First-principles data

Q: What does HSE06 give for the Ti-Zr pair (TiHf–ZrHf) in ferroelectric orthorhombic HfO2?
A: The total magnetic moment in charge state +2 is 2 μ_B, the total magnetic moment in charge state +1 is 1 μ_B, the total magnetic moment in charge state 0 is 0 μ_B, the total magnetic moment in charge state -1 is 1 μ_B and the total magnetic moment in charge state -2 is 2 μ_B.